Calculated properties

| formula | symmetry | method | magnetization M [μB/atom] |
|---|---|---|---|
| Zr3TiO8 | Pc, #7 | r2SCAN meta-GGA | 0.00 |
| InHfS2 | R-3m, #166 | DFT (PBEsol) | 0.00 |
| Ba2ZnS3 | Pnma, #62 | r2SCAN meta-GGA | 0.00 |
| Mg3ZnTe4 | I-42m, #121 | r2SCAN meta-GGA | 0.00 |
| TlPb3Se4 | Pm-3m, #221 | r2SCAN meta-GGA | 0.00 |
| vacancy-ordered double perovskite Cs2PtI6 | - | r2SCAN+rVV10 | 0.00 |
| Sr2LaF7 | I4, #79 | r2SCAN meta-GGA | 0.00 |
| Li4Si7O16 | Fmm2, #42 | r2SCAN+rVV10 | 0.00 |